Computed values

According to r2SCAN, In3Al4P7 (space group R3m) has an electron effective mass m* of 0.36 m_0.